Computed values

When a Ga atom (neighbours O at 1.84, 1.85 and 1.91 Å; H at 1.62 Å; nearest metal Zn at 2.69 Å; 1.62 Å from the defect) at an O vacancy holding one H (charge +1; as H on metal; the missing O was bonded to 2 Ga and 1 Zn; nearest metals Ga at 1.8 Å, Zn at 1.9 Å, Ga at 2.6 Å, Ga at 2.7 Å and Ga at 3.7 Å) in amorphous In-Ga-Zn oxide (In:Ga:Zn = 2:1:1) is calculated with r²SCAN ΔSCF (remark: not checked against measurements; a learned potential made the glass; without the cell's charged background, about 0.2 eV higher per unit of positive charge), the XPS chemical shift ΔE_b of the Ga 2p level relative to its mean in the defect-free film is 0.20 eV.